At the PBE+D3(BJ) level, Janus SnSSe ((0001) biaxial strain, ε∥ = +1%, ε⊥ = 0) shows an effective mass of electrons of 0.32 m_0. At the GGA-PBEsol level, ordered Si0.5Ge0.5 [C2/c] (P = 1 GPa) (remark: doubtful) shows an effective mass of electrons of 0.26 m_0. According to GGA-PBE, orthorhombic zinc germanium nitride (-3% (001) biaxial strain) has an effective mass of electrons of 0.19 m_0. At the WC level, Ba3Ti2PbO9 [Cmmm] shows an effective mass of electrons of 0.47 m_0. According to r2SCAN meta-GGA, Mg5Cd2O7 [C2/m] has an effective mass of electrons of 0.31 m_0. According to DFT-LDA, Pb3ZrTi2O9 [P4/mmm] has an effective mass of electrons of 0.69 m_0. According to GGA-PBE, Li2BiSbF12 [P-1] has an effective mass of electrons of 2.00 m_0. According to optB88-vdW, ordered W0.5Mo0.5O3 [Pm] ((001) biaxial strain, ε∥ = +3.6%, ε⊥ = 0) (remark: doubtful) has an effective mass of electrons of 1.28 m_0. According to AM05, B6N5As [Cm] has an effective mass of electrons of 0.44 m_0. According to GGA-PBEsol, PbZr3O4H6 [Fm-3m] (P = 12 GPa) has an effective mass of electrons of 0.93 m_0. According to GGA-PBEsol, ordered Mg0.5Zn0.5O [R3m] (+1.2% (0001) biaxial strain) has an effective mass of electrons of 0.23 m_0. At the GGA-PBE level, YSc2GaN4 [P2/m] shows an effective mass of electrons of 0.24 m_0.